Calculated properties

capture of a free electron by vapor-phase RuI2(CO)4 with dissociation to RuI2(CO)3⁻ + CO
functional: ωB97M-V//ωB97X-D3(BJ)
remark: not checked against measurements
thermochemical onset at 0 K: -1.60 eV